Computed values

With CCSD(T)//PBE0-D3(BJ), we obtain for the gas-phase reaction SiF2(OH)2 → SiF2(OH) + OH (remark: not checked against measurements) a BDE at 298 K of 581.2 kJ/mol. Calculations on the gas-phase reaction GaCl3(SMe2) → GaCl3 + Me2S with ωB97M-V//PBE0-D3(BJ) (remark: this method missed its lab check) yield a BDE at 298 K of 110.0 kJ/mol, a ΔG_rxn at 298 K and 1 bar of 64 kJ/mol, a ΔG_rxn at 500 K and 1 bar of 31 kJ/mol and a ΔG_rxn at 700 K and 1 bar of -1 kJ/mol.